Simulation summary

| Formula | System | Method | Remark | Lowest segregation energy, referenced to an interstitial site in bulk Rh (negative values favour segregation) [eV] |
|---|---|---|---|---|
| B at the Rh(111)/α-quartz SiO2(0001) coincidence interface with O-terminated SiO2 | 0.81 nm² of interface per solute atom, surface cell ratio 13:4, relative rotation 13.9°, residual SiO2 strain -1.5% / -1.5% | PBEsol | not checked against measurements; an idealized interface, with no sites tried inside the SiO2 | -3.02 |